{"compound": "BiSeO", "space_group": "I4/mmm, tetragonal", "system": "uniaxial strain ε = +1% along [001]", "method": "PBEsol", "mean lateral strain ε_lat [%]": -0.207}
{"compound": "MgInAlO4 (magnesium indium aluminum oxide)", "space_group": "R3m, rhombohedral", "system": "uniaxial strain ε = +1% along [0001]", "method": "r2SCAN", "mean lateral strain ε_lat [%]": -0.289}
{"compound": "hcp Ru", "space_group": "P63/mmc", "system": "+1% uniaxial strain along [1-100]", "method": "r2SCAN", "mean lateral strain ε_lat [%]": -0.226}
{"compound": "tetradymite-type Bi2Te2Se", "space_group": "R-3m, rhombohedral", "system": "uniaxial strain ε = +1.5% along [1-100]", "method": "r2SCAN+D3(BJ)", "mean lateral strain ε_lat [%]": -0.492}